DFT results

Within PBEsol, the (110) surface of L12 Pt3Sn in Pm-3m is found to have a workfunction of 4.95 eV.
Ba5P3 in #63 was studied in r²SCAN+rVV10 (remark: the magnetic order is undecided), where its magnetic moment equals 0.10 μ_B/atom.
Within r²SCAN+rVV10, Bi4Ag4Ba3 in #71 is found to have an equilibrium crystal shape (ECS) elongation of 1.05, a particle flatness (Wulff model) of 1.23, a percentage of total facet area from the dominant form in the equilibrium morphology of 28 %, an area-averaged γ of the equilibrium crystal shape (ECS) of 0.67 J/m², a nanoparticle formation energy (size 5 nm) of -0.480 eV/atom and an ECS sphericity of 0.95.
δ-Gd2Si2O7 in #62 was studied in r²SCAN+rVV10 (remark: the magnetic order is undecided), where its maximum magnetic moment on an individual atom equals 6.85 μB, its J_s equals 0.00 T and its energy advantage of parallel spin alignment over the best alternative arrangement equals -1 meV per magnetic atom.